First-principles data

| crystal | case | method | net spin on all the C atoms [electrons] | net spin on all the Si atoms [electrons] | net spin on all the Zn atoms [electrons] |
|---|---|---|---|---|---|
| 4H-SiC | Zn_{Si} center, 4H polytype, Si(h) site, q = +1, S = 3/2, ~C_3v | DD-PBE0 on HSE06 geometries | 2.63 | 0.15 | 0.22 |